Relaxed structures from a DFT study of these cases:
- a Si vacancy with added H near the interface of pseudomorphic Si0.75Ge0.25 on Si(001)
- a Si vacancy near the interface of pseudomorphic Si0.75Ge0.25 on Si(001)

They can include metastable forms and reference structures, such as a clean host or a free molecule. Learned potentials proposed many of the starting structures, and made any amorphous part.

A periodic cell (Ge30HSi209, charge -2, net moment 1 μB), relaxed in r2SCAN:
240
Lattice="12.174 0 0 0 12.174 0 0 0 32.9198" pbc="T T T"
Si 7.912 0.598 0.687
Si 11.56 1.853 0.695
Si 3.035 3.031 0.709
Si 6.677 4.286 0.688
Ge 10.34 5.475 0.712
Si 1.826 6.684 0.707
Si 5.465 7.924 0.705
Ge 9.117 9.133 0.712
Ge 0.625 10.308 0.69
Si 4.266 11.564 0.714
Ge 0.014 0.026 2.09
Si 3.659 1.216 2.082
Ge 7.309 2.444 2.084
Si 10.967 3.635 2.107
Si 2.407 4.851 2.063
Si 6.105 6.109 2.057
Si 9.75 7.31 2.12
Si 1.23 8.481 2.109
Si 4.857 9.739 2.089
Si 8.473 10.979 2.089
Ge 4.249 5.5 3.443
Si 7.911 6.713 3.441
Si 1.865 0.612 3.471
Si 5.469 1.8 3.465
Si 9.162 3.033 3.48
Si 0.603 4.278 3.463
Si 11.581 7.897 3.479
Si 3.04 9.138 3.47
Si 6.672 10.355 3.464
Ge 10.307 11.57 3.5
Si 6.091 0.007 4.845
Si 3.616 7.324 4.848
Si 7.299 8.521 4.797
Si 10.977 9.713 4.836
Si 2.469 10.977 4.832
Si 9.723 1.248 4.898
Ge 1.214 2.439 4.874
Ge 4.872 3.63 4.882
Ge 8.535 4.883 4.859
Si 0.008 6.082 4.862
Si 7.891 0.645 6.231
Si 1.827 6.69 6.233
Ge 5.484 7.893 6.214
Ge 9.139 9.086 6.211
Ge 0.624 10.372 6.232
Si 4.265 11.62 6.21
Si 11.539 1.83 6.276
Si 3.034 3.055 6.292
Si 6.71 4.259 6.27
Si 10.386 5.471 6.258
Si 3.662 1.232 7.629
Si 7.309 2.446 7.629
Si 10.966 3.657 7.645
Si 2.436 4.886 7.633
Si 6.088 6.062 7.633
Si 9.729 7.256 7.629
Si 1.217 8.505 7.596
Ge 4.888 9.794 7.613
Ge 8.544 10.983 7.625
Si 0.005 0.035 7.653
Si 1.84 0.638 9.001
Si 5.483 1.863 8.992
Si 9.135 3.039 9.004
Si 0.62 4.276 9.011
Si 4.27 5.457 8.999
Si 7.911 6.659 8.987
Ge 11.562 7.923 9.014
Ge 3.014 9.151 9.016
Si 6.718 10.367 9.017
Si 10.382 11.583 9.036
Ge 6.126 0.041 10.395
Si 9.74 1.223 10.38
Si 1.261 2.465 10.369
Si 4.879 3.659 10.393
Si 8.501 4.853 10.364
Si 0.033 6.085 10.399
Ge 3.671 7.277 10.427
Ge 7.324 8.514 10.391
Si 10.963 9.771 10.425
Si 2.388 10.997 10.39
Si 7.96 0.647 11.807
Ge 11.597 1.812 11.756
Si 3.055 3.072 11.766
Si 6.706 4.267 11.763
Ge 10.329 5.522 11.753
Si 1.817 6.685 11.808
Si 5.513 7.883 11.815
Si 9.147 9.17 11.795
Si 0.618 10.352 11.785
Ge 4.232 11.589 11.782
Si 1.247 8.534 13.145
Si 3.621 1.262 13.157
Si 7.341 2.477 13.155
Ge 10.966 3.672 13.194
Si 2.458 4.875 13.164
Si 6.122 6.068 13.173
Si 9.713 7.352 13.163
Ge 4.892 9.722 13.205
Si 8.538 10.987 13.165
Si 0.021 12.152 13.172
Si 1.842 0.587 14.526
Ge 5.486 1.845 14.54
Si 0.654 4.275 14.54
Si 4.285 5.489 14.528
Ge 11.566 7.958 14.54
Si 10.363 11.574 14.525
Si 9.11 3.114 14.578
Si 7.926 6.717 14.558
Si 3.032 9.113 14.573
Si 6.749 10.365 14.573
Ge 9.727 1.239 15.921
Ge 1.235 2.429 15.929
Si 4.892 3.7 15.935
Si 3.679 7.29 15.915
Si 7.346 8.54 15.941
Si 10.956 9.802 15.936
Si 2.421 10.952 15.913
Si 6.085 12.162 15.934
Si 8.572 4.942 15.974
Ge 0.043 6.082 15.958
Si 7.878 0.615 17.308
Si 11.561 1.841 17.333
Si 3.086 3.07 17.307
Si 6.721 4.309 17.293
Si 1.877 6.767 17.322
Si 5.498 7.93 17.276
Si 9.17 9.138 17.322
Si 0.625 10.32 17.297
Si 4.248 11.549 17.278
Si 10.365 5.606 17.401
Si 3.653 1.212 18.642
Si 7.303 2.462 18.647
Si 2.459 4.902 18.648
Si 8.506 10.97 18.649
Si 12.15 12.151 18.65
Si 10.956 3.693 18.659
Si 6.149 6.133 18.669
Si 0.962 8.439 18.686
Si 4.814 9.718 18.658
Si 10.013 7.526 18.827
Si 2.908 9.076 19.926
Si 1.819 0.574 19.996
Si 5.478 1.826 20.004
Si 9.132 3.059 20.016
Si 0.64 4.231 20.008
Si 4.294 5.494 20.006
Si 8.031 6.777 19.978
Si 6.67 10.334 19.995
Si 10.334 11.519 20.032
H 11.879 7.153 20.617
Si 10.882 9.522 21.154
Si 9.728 1.204 21.345
Si 8.525 4.907 21.346
Si 3.623 7.314 21.341
Si 2.388 10.895 21.336
Si 1.221 2.398 21.357
Si 4.871 3.654 21.362
Si 7.298 8.527 21.376
Si 6.068 12.16 21.357
Si 0.045 5.973 21.453
Si 0.486 10.264 22.597
Si 7.902 0.595 22.715
Si 11.554 1.799 22.715
Si 3.042 3.028 22.718
Si 6.702 4.268 22.71
Si 10.337 5.452 22.749
Si 5.454 7.915 22.701
Si 9.143 9.164 22.692
Si 4.221 11.538 22.694
Si 1.854 6.663 22.758
Si 1.187 8.523 24.044
Si 12.157 12.104 24.024
Si 3.637 1.192 24.068
Si 7.298 2.428 24.069
Si 10.944 3.621 24.093
Si 2.448 4.841 24.104
Si 6.073 6.089 24.07
Si 9.725 7.319 24.059
Si 4.852 9.733 24.073
Si 8.501 10.943 24.085
Si 1.795 0.583 25.411
Si 5.466 1.812 25.427
Si 9.117 3.021 25.448
Si 0.601 4.245 25.445
Si 7.907 6.696 25.426
Si 11.553 7.903 25.427
Si 3.014 9.13 25.417
Si 6.674 10.347 25.442
Si 10.338 11.555 25.427
Si 4.268 5.463 25.452
Si 9.733 1.198 26.806
Si 1.207 2.413 26.793
Si 4.869 3.634 26.803
Si 8.509 4.862 26.792
Si 12.163 6.08 26.796
Si 3.635 7.304 26.784
Si 7.293 8.516 26.794
Si 10.947 9.73 26.792
Si 2.422 10.952 26.791
Si 6.068 12.167 26.803
Si 5.464 7.907 28.148
Si 7.9 0.596 28.162
Si 11.558 1.819 28.165
Si 3.034 3.032 28.156
Si 6.69 4.247 28.164
Si 10.336 5.468 28.157
Si 1.818 6.692 28.155
Si 9.121 9.125 28.157
Si 0.599 10.342 28.155
Si 4.241 11.564 28.163
Si 3.641 1.216 29.53
Si 7.298 2.422 29.528
Si 10.95 3.648 29.529
Si 2.43 4.865 29.515
Si 6.069 6.079 29.515
Si 9.726 7.295 29.516
Si 1.214 8.52 29.519
Si 4.863 9.732 29.513
Si 8.513 10.95 29.526
Si 12.172 12.167 29.523
Si 1.819 0.606 30.893
Si 5.469 1.822 30.896
Si 9.121 3.034 30.889
Si 0.61 4.261 30.884
Si 4.249 5.475 30.89
Si 7.894 6.692 30.875
Si 11.557 7.904 30.871
Si 3.046 9.122 30.882
Si 6.683 10.344 30.883
Si 10.344 11.568 30.882
Si 8.491 4.864 32.233
Si 0.015 6.095 32.241
Si 7.27 8.511 32.239
Si 10.949 9.732 32.218
Si 2.469 10.957 32.238
Si 9.74 1.214 32.258
Si 1.214 2.436 32.253
Si 4.854 3.651 32.26
Si 3.646 7.301 32.261
Si 6.083 12.167 32.255

A periodic cell (Ge30HSi209, net moment 1 μB), relaxed in r2SCAN:
240
Lattice="12.174 0 0 0 12.174 0 0 0 32.9198" pbc="T T T"
Si 7.909 0.591 0.687
Si 11.561 1.845 0.693
Si 3.034 3.024 0.708
Si 6.675 4.277 0.686
Ge 10.337 5.467 0.712
Si 1.823 6.675 0.706
Si 5.461 7.914 0.701
Ge 9.114 9.126 0.713
Ge 0.623 10.3 0.691
Si 4.264 11.556 0.713
Ge 0.012 0.02 2.09
Si 3.657 1.21 2.081
Ge 7.307 2.438 2.083
Si 10.967 3.628 2.106
Si 2.406 4.845 2.062
Si 6.103 6.102 2.055
Si 9.748 7.304 2.119
Si 1.228 8.474 2.108
Si 4.854 9.731 2.086
Si 8.47 10.973 2.089
Ge 4.247 5.498 3.442
Si 7.907 6.711 3.439
Si 1.862 0.611 3.471
Si 5.466 1.798 3.464
Si 9.16 3.03 3.478
Si 0.601 4.276 3.462
Si 11.578 7.896 3.478
Si 3.037 9.137 3.469
Si 6.667 10.353 3.463
Ge 10.304 11.569 3.5
Si 6.088 0.007 4.844
Si 3.614 7.325 4.847
Si 7.296 8.521 4.795
Si 10.974 9.714 4.834
Si 2.467 10.978 4.831
Si 9.72 1.248 4.897
Ge 1.211 2.439 4.873
Ge 4.87 3.63 4.88
Ge 8.532 4.882 4.856
Si 0.006 6.082 4.86
Si 7.886 0.651 6.23
Si 1.823 6.694 6.231
Ge 5.481 7.899 6.214
Ge 9.135 9.092 6.209
Ge 0.62 10.377 6.231
Si 4.261 11.625 6.21
Si 11.535 1.835 6.275
Si 3.031 3.06 6.29
Si 6.706 4.264 6.268
Si 10.381 5.476 6.255
Si 3.659 1.239 7.63
Si 7.304 2.454 7.629
Si 10.959 3.664 7.643
Si 2.433 4.891 7.631
Si 6.084 6.068 7.632
Si 9.726 7.263 7.625
Si 1.214 8.512 7.592
Ge 4.889 9.803 7.614
Ge 8.542 10.99 7.623
Si 0.002 0.041 7.651
Si 1.835 0.649 9.001
Si 5.478 1.876 8.994
Si 9.127 3.051 9.004
Si 0.613 4.286 9.006
Si 4.266 5.466 8.998
Si 7.908 6.67 8.983
Ge 11.558 7.935 9.009
Ge 3.011 9.161 9.012
Si 6.717 10.382 9.019
Si 10.377 11.596 9.034
Ge 6.128 0.06 10.4
Si 9.735 1.238 10.38
Si 1.253 2.478 10.367
Si 4.872 3.671 10.396
Si 8.493 4.868 10.364
Si 0.03 6.098 10.392
Ge 3.668 7.289 10.422
Ge 7.322 8.526 10.387
Si 10.958 9.783 10.419
Si 2.385 11.006 10.385
Ge 10.325 5.538 11.745
Si 7.962 0.676 11.817
Ge 11.591 1.83 11.757
Si 3.042 3.09 11.766
Si 6.698 4.286 11.767
Si 1.812 6.699 11.801
Si 5.51 7.897 11.809
Si 9.143 9.187 11.79
Si 0.611 10.368 11.778
Ge 4.229 11.604 11.775
Si 3.616 1.277 13.146
Si 1.241 8.55 13.135
Si 7.347 2.514 13.171
Ge 10.962 3.696 13.192
Si 2.446 4.897 13.167
Si 6.114 6.089 13.178
Si 9.708 7.367 13.155
Ge 4.888 9.735 13.195
Si 8.534 11.003 13.161
Si 0.014 12.167 13.167
Si 1.834 0.611 14.515
Ge 5.478 1.868 14.525
Si 0.642 4.298 14.546
Si 4.274 5.503 14.532
Ge 11.559 7.979 14.528
Si 10.354 11.597 14.522
Si 9.121 3.162 14.602
Si 7.927 6.735 14.557
Si 3.024 9.128 14.56
Si 6.741 10.386 14.564
Si 6.072 0.012 15.913
Ge 9.721 1.265 15.915
Ge 1.235 2.451 15.923
Si 4.891 3.714 15.929
Si 3.67 7.316 15.913
Si 7.326 8.552 15.923
Si 10.937 9.812 15.927
Si 2.432 10.975 15.892
Si 8.579 5 16.017
Ge 0.016 6.114 15.965
Si 7.855 0.657 17.282
Si 11.554 1.882 17.317
Si 3.089 3.076 17.301
Si 6.717 4.322 17.292
Si 1.872 6.725 17.319
Si 5.493 7.94 17.271
Si 9.133 9.191 17.31
Si 0.601 10.399 17.262
Si 4.247 11.571 17.268
Si 10.391 5.668 17.482
Si 12.153 0.03 18.644
Si 3.655 1.223 18.64
Si 7.292 2.478 18.646
Si 1.239 8.58 18.591
Si 4.856 9.746 18.633
Si 8.467 11.018 18.618
Si 10.958 3.71 18.682
Si 2.462 4.884 18.669
Si 6.119 6.134 18.653
Si 9.854 7.613 18.902
Si 1.829 0.578 19.993
Si 5.476 1.827 20.005
Si 9.128 3.043 20.011
Si 0.653 4.197 20.025
Si 4.296 5.483 20.018
Si 7.951 6.75 20.029
Si 3.031 9.11 19.994
Si 6.677 10.346 20.001
Si 10.311 11.546 19.967
H 11.944 7.094 20.558
Si 10.807 9.52 21.054
Si 2.403 10.913 21.346
Si 9.72 1.193 21.357
Si 1.231 2.375 21.375
Si 4.87 3.642 21.372
Si 8.52 4.875 21.362
Si 3.632 7.285 21.367
Si 7.241 8.518 21.389
Si 6.06 12.162 21.36
Si 0.062 5.945 21.452
Si 0.498 10.181 22.535
Si 7.895 0.581 22.716
Si 11.554 1.773 22.711
Si 3.048 3.011 22.731
Si 6.698 4.247 22.724
Si 10.342 5.43 22.74
Si 5.436 7.895 22.741
Si 9.121 9.09 22.664
Si 4.229 11.535 22.715
Si 1.858 6.635 22.769
Si 1.183 8.488 24.044
Si 12.13 12.049 23.983
Si 3.64 1.179 24.082
Si 7.296 2.41 24.08
Si 10.949 3.598 24.09
Si 2.451 4.816 24.115
Si 6.075 6.066 24.087
Si 9.73 7.281 24.064
Si 4.843 9.722 24.088
Si 8.521 10.919 24.053
Si 1.783 0.534 25.383
Si 5.469 1.793 25.44
Si 9.12 3.004 25.448
Si 0.599 4.221 25.446
Si 7.909 6.672 25.435
Si 11.551 7.881 25.431
Si 3.006 9.112 25.424
Si 6.691 10.314 25.425
Si 10.338 11.521 25.42
Si 4.268 5.442 25.462
Si 9.735 1.176 26.797
Si 1.196 2.373 26.774
Si 4.869 3.613 26.811
Si 8.512 4.841 26.798
Si 12.161 6.057 26.799
Si 3.63 7.284 26.787
Si 7.296 8.495 26.797
Si 10.946 9.707 26.797
Si 2.415 10.93 26.793
Si 6.085 12.141 26.794
Si 3.026 2.999 28.144
Si 5.462 7.89 28.148
Si 7.905 0.577 28.16
Si 11.556 1.796 28.162
Si 6.69 4.231 28.168
Si 10.335 5.45 28.162
Si 1.814 6.672 28.157
Si 9.12 9.108 28.162
Si 0.596 10.324 28.16
Si 4.248 11.54 28.151
Si 3.646 1.193 29.522
Si 7.3 2.406 29.527
Si 10.95 3.627 29.527
Si 2.424 4.838 29.507
Si 6.068 6.064 29.515
Si 9.725 7.279 29.519
Si 1.211 8.501 29.521
Si 4.862 9.715 29.512
Si 8.515 10.935 29.529
Si 12.17 12.15 29.525
Si 1.822 0.589 30.888
Si 5.468 1.808 30.892
Si 9.121 3.02 30.889
Si 0.608 4.245 30.883
Si 4.244 5.456 30.882
Si 7.891 6.68 30.876
Si 11.554 7.891 30.874
Si 3.044 9.108 30.881
Si 6.681 10.332 30.882
Si 10.343 11.555 30.885
Si 8.49 4.852 32.233
Si 0.014 6.081 32.241
Si 7.269 8.501 32.239
Si 10.948 9.72 32.221
Si 2.468 10.944 32.238
Si 9.74 1.203 32.26
Si 1.216 2.422 32.25
Si 4.853 3.638 32.256
Si 3.642 7.285 32.256
Si 6.081 12.156 32.255

A periodic cell (Ge30HSi209, charge -3), relaxed in r2SCAN:
240
Lattice="12.174 0 0 0 12.174 0 0 0 32.9198" pbc="T T T"
Si 7.906 0.592 0.677
Si 11.554 1.849 0.686
Si 3.029 3.024 0.701
Si 6.67 4.279 0.676
Ge 10.332 5.469 0.705
Si 1.82 6.677 0.702
Si 5.459 7.916 0.697
Ge 9.111 9.127 0.704
Ge 0.62 10.301 0.683
Si 4.261 11.558 0.706
Si 6.103 6.101 2.049
Ge 0.012 0.022 2.084
Si 3.657 1.21 2.075
Ge 7.306 2.439 2.076
Si 10.965 3.629 2.101
Si 2.404 4.844 2.056
Si 9.746 7.306 2.117
Si 1.228 8.474 2.105
Si 4.853 9.732 2.083
Si 8.47 10.974 2.083
Ge 4.249 5.493 3.437
Si 7.908 6.706 3.436
Si 1.866 0.606 3.467
Si 5.468 1.794 3.46
Si 9.162 3.026 3.474
Si 0.602 4.272 3.458
Si 11.579 7.891 3.476
Si 3.038 9.133 3.468
Si 6.67 10.349 3.46
Ge 10.306 11.564 3.496
Si 6.094 0.002 4.841
Si 3.618 7.318 4.845
Si 7.301 8.516 4.792
Si 10.981 9.709 4.832
Si 2.473 10.973 4.83
Si 9.726 1.243 4.893
Ge 1.217 2.433 4.872
Ge 4.875 3.624 4.88
Ge 8.537 4.876 4.855
Si 0.009 6.076 4.858
Si 7.897 0.64 6.228
Si 1.83 6.682 6.231
Ge 5.487 7.887 6.214
Ge 9.143 9.081 6.208
Ge 0.629 10.367 6.233
Si 4.27 11.616 6.211
Si 11.542 1.825 6.276
Si 3.039 3.049 6.294
Si 6.714 4.253 6.27
Si 10.389 5.465 6.258
Si 3.671 1.228 7.633
Si 7.317 2.44 7.629
Si 10.972 3.652 7.646
Si 2.442 4.88 7.634
Si 6.095 6.056 7.633
Si 9.736 7.251 7.627
Si 1.227 8.499 7.595
Ge 4.899 9.79 7.615
Ge 8.555 10.979 7.625
Si 0.013 0.031 7.655
Si 1.85 0.633 9.005
Si 5.495 1.859 8.997
Si 9.142 3.033 9.007
Si 0.627 4.268 9.014
Si 4.279 5.452 8.999
Si 7.92 6.653 8.986
Ge 11.572 7.917 9.013
Ge 3.025 9.145 9.018
Si 6.732 10.364 9.02
Si 10.393 11.578 9.039
Ge 6.146 0.039 10.403
Si 9.751 1.218 10.385
Si 1.269 2.458 10.378
Si 4.89 3.658 10.396
Si 8.511 4.85 10.367
Si 0.044 6.08 10.399
Ge 3.686 7.271 10.432
Ge 7.34 8.509 10.393
Si 10.976 9.764 10.427
Si 2.403 10.991 10.394
Si 7.98 0.644 11.822
Ge 11.606 1.804 11.77
Si 3.065 3.071 11.771
Si 6.718 4.268 11.77
Ge 10.342 5.516 11.756
Si 1.829 6.68 11.809
Si 5.533 7.878 11.82
Si 9.164 9.163 11.8
Si 0.633 10.345 11.788
Ge 4.25 11.582 11.787
Si 1.266 8.528 13.147
Si 3.643 1.262 13.153
Si 7.364 2.485 13.163
Ge 10.978 3.67 13.205
Si 2.464 4.874 13.172
Si 6.148 6.071 13.186
Si 9.731 7.345 13.171
Ge 4.929 9.718 13.213
Si 8.558 10.975 13.175
Si 0.03 12.135 13.184
Si 1.858 0.599 14.516
Ge 5.507 1.846 14.537
Si 4.304 5.481 14.527
Ge 11.586 7.954 14.546
Si 10.376 11.547 14.549
Si 9.128 3.121 14.601
Si 0.662 4.278 14.556
Si 7.956 6.712 14.579
Si 3.057 9.11 14.564
Si 6.789 10.345 14.598
Ge 9.738 1.228 15.92
Ge 1.246 2.426 15.936
Si 4.905 3.695 15.938
Si 3.725 7.294 15.906
Si 2.469 10.97 15.886
Si 6.113 12.163 15.924
Si 8.603 4.949 16.012
Ge 0.027 6.084 15.983
Si 7.422 8.53 15.984
Si 10.956 9.764 15.973
Si 0.648 10.398 17.249
Si 7.894 0.607 17.308
Si 11.564 1.837 17.329
Si 3.098 3.065 17.31
Si 6.735 4.299 17.297
Si 1.93 6.691 17.286
Si 5.546 7.923 17.276
Si 4.282 11.565 17.269
Si 9.242 9.065 17.446
Si 10.383 5.612 17.481
Si 1.378 8.583 18.541
Si 3.669 1.211 18.642
Si 7.309 2.45 18.65
Si 4.926 9.752 18.63
Si 8.54 10.967 18.646
Si 10.97 3.666 18.669
Si 2.453 4.867 18.68
Si 6.153 6.117 18.672
Si 12.169 12.171 18.662
Si 10.05 7.448 19.111
H 0.242 8.191 19.411
Si 1.836 0.592 19.997
Si 5.483 1.826 20.007
Si 9.126 3.063 20.018
Si 0.606 4.261 20.046
Si 4.298 5.488 20.009
Si 3.117 9.144 19.986
Si 6.724 10.35 20.011
Si 10.337 11.56 20.029
Si 7.981 6.737 20.05
Si 11.98 6.173 21.134
Si 10.812 9.542 21.124
Si 2.397 10.921 21.345
Si 9.72 1.223 21.354
Si 1.209 2.41 21.351
Si 4.854 3.644 21.366
Si 8.49 4.87 21.391
Si 3.599 7.288 21.355
Si 7.252 8.515 21.396
Si 6.066 12.163 21.363
Si 1.667 6.673 22.58
Si 0.472 10.24 22.558
Si 7.896 0.595 22.718
Si 11.548 1.81 22.712
Si 3.016 3.036 22.714
Si 6.668 4.244 22.731
Si 10.362 5.453 22.682
Si 5.416 7.901 22.725
Si 9.109 9.134 22.694
Si 4.221 11.551 22.711
Si 2.371 4.896 24.009
Si 9.713 7.282 24.035
Si 1.159 8.494 23.995
Si 12.137 12.092 23.987
Si 3.622 1.206 24.07
Si 7.28 2.415 24.083
Si 10.929 3.64 24.069
Si 6.05 6.077 24.079
Si 4.83 9.731 24.08
Si 8.492 10.936 24.076
Si 1.776 0.567 25.39
Si 5.448 1.807 25.434
Si 9.11 3.024 25.437
Si 0.585 4.252 25.413
Si 4.203 5.467 25.405
Si 7.896 6.684 25.417
Si 11.534 7.895 25.402
Si 2.978 9.113 25.391
Si 6.664 10.338 25.436
Si 10.331 11.546 25.412
Si 9.722 1.194 26.788
Si 1.188 2.412 26.761
Si 4.833 3.645 26.775
Si 8.493 4.856 26.786
Si 12.146 6.077 26.777
Si 3.61 7.297 26.766
Si 7.283 8.505 26.784
Si 10.935 9.719 26.776
Si 2.4 10.937 26.772
Si 6.054 12.158 26.798
Si 7.891 0.589 28.148
Si 11.547 1.818 28.147
Si 3.013 3.023 28.134
Si 6.663 4.245 28.143
Si 10.323 5.464 28.145
Si 1.798 6.686 28.142
Si 5.446 7.897 28.13
Si 9.111 9.119 28.146
Si 0.583 10.335 28.144
Si 4.223 11.548 28.148
Si 3.627 1.207 29.511
Si 7.282 2.42 29.51
Si 10.938 3.643 29.516
Si 2.413 4.856 29.5
Si 6.054 6.074 29.503
Si 9.715 7.29 29.507
Si 1.202 8.513 29.51
Si 4.85 9.72 29.502
Si 8.504 10.945 29.515
Si 12.161 12.165 29.509
Si 1.809 0.6 30.881
Si 5.457 1.814 30.879
Si 9.109 3.029 30.875
Si 0.598 4.255 30.875
Si 4.236 5.466 30.877
Si 7.881 6.687 30.863
Si 11.547 7.898 30.864
Si 3.036 9.114 30.874
Si 6.673 10.336 30.871
Si 10.336 11.565 30.871
Si 9.732 1.212 32.247
Si 1.207 2.43 32.243
Si 4.845 3.642 32.246
Si 8.482 4.859 32.221
Si 0.008 6.088 32.234
Si 7.262 8.505 32.228
Si 10.942 9.728 32.208
Si 2.462 10.952 32.228
Si 6.075 12.161 32.242
Si 3.637 7.292 32.252
